{"compound": "Cr2SbO6", "space_group": "P4_2/mnm", "method": "r²SCAN", "volumetric mass density [g/cc]": 5.77, "energy above the convex hull of competing phases [meV atom⁻¹]": 3, "cohesive energy [eV atom⁻¹]": 4.98, "D(EF) [per eV per atom]": 0.26}
{"compound": "YCu3Al4O12", "space_group": "Im-3", "method": "r²SCAN", "volumetric mass density [g/cc]": 5.36, "energy above the convex hull of competing phases [meV atom⁻¹]": 2, "cohesive energy [eV atom⁻¹]": 5.61}
{"compound": "Hf3InPbB2N", "space_group": "R3m", "method": "r²SCAN", "volumetric mass density [g/cc]": 11.76, "cohesive energy [eV atom⁻¹]": 6.06, "D(EF) [per eV per atom]": 0.23}
{"compound": "Pb2TiO4", "space_group": "P4_2/mbc", "method": "r²SCAN+U", "volumetric mass density [g/cc]": 7.66, "energy above the convex hull of competing phases [meV atom⁻¹]": 14}
{"compound": "Ni11O10", "space_group": "P-3m1", "method": "r²SCAN", "volumetric mass density [g/cc]": 6.94, "energy above the convex hull of competing phases [meV atom⁻¹]": 44, "cohesive energy [eV atom⁻¹]": 4.86}
{"compound": "UMo26", "space_group": "Im-3m", "method": "r²SCAN", "volumetric mass density [g/cc]": 10.65, "energy above the convex hull of competing phases [meV atom⁻¹]": 36, "cohesive energy [eV atom⁻¹]": 5.59, "D(EF) [per eV per atom]": 0.60}
{"compound": "CsHg2AuSi2Te6", "space_group": "P2/c", "method": "r²SCAN+rVV10", "volumetric mass density [g/cc]": 6.01, "cohesive energy [eV atom⁻¹]": 2.80}
{"compound": "CdAl3Sb3Se", "space_group": "R3m", "method": "r²SCAN", "volumetric mass density [g/cc]": 4.53, "energy above the convex hull of competing phases [meV atom⁻¹]": 76, "cohesive energy [eV atom⁻¹]": 3.08}
{"compound": "RbIn4As3S2", "space_group": "P-4m2", "method": "r²SCAN+rVV10", "volumetric mass density [g/cc]": 4.93, "energy above the convex hull of competing phases [meV atom⁻¹]": 44, "cohesive energy [eV atom⁻¹]": 3.32}
{"compound": "Ni4B3", "space_group": "C222_1", "method": "r²SCAN", "volumetric mass density [g/cc]": 7.58, "energy above the convex hull of competing phases [meV atom⁻¹]": -19, "cohesive energy [eV atom⁻¹]": 5.59, "D(EF) [per eV per atom]": 0.28, "observed": "Ni4B3 (phase not stated): density = 7.56 g/cm³ (X-ray)"}
{"compound": "Zn8Ge3SiO16", "space_group": "P-4m2", "method": "HSEsol", "volumetric mass density [g/cc]": 6.13, "energy above the convex hull of competing phases [meV atom⁻¹]": 71}
{"compound": "Mg2GeSe4", "space_group": "I-4", "method": "r²SCAN+rVV10", "volumetric mass density [g/cc]": 4.02, "energy above the convex hull of competing phases [meV atom⁻¹]": 68, "cohesive energy [eV atom⁻¹]": 3.57}
{"compound": "Ba16CuHf3O24", "space_group": "P-1", "method": "r²SCAN0", "volumetric mass density [g/cc]": 6.72, "energy above the convex hull of competing phases [meV atom⁻¹]": 87}
{"compound": "CdNiPt3O8", "space_group": "R-3m", "method": "r²SCAN+U", "volumetric mass density [g/cc]": 8.76, "energy above the convex hull of competing phases [meV atom⁻¹]": 47}
{"compound": "TmCu3I3Cl3", "space_group": "P-31m", "method": "r²SCAN", "volumetric mass density [g/cc]": 4.75, "energy above the convex hull of competing phases [meV atom⁻¹]": 19}
{"compound": "CsSc2OTe2", "space_group": "P4/mmm", "method": "r²SCAN", "volumetric mass density [g/cc]": 4.90, "energy above the convex hull of competing phases [meV atom⁻¹]": 14, "cohesive energy [eV atom⁻¹]": 4.73, "D(EF) [per eV per atom]": 0.31}